r²SCAN gives InAl₃Ga₂N₆ in P1, No. 1 a mean distance from In to its 4 nearest neighbours of 2.123 Å.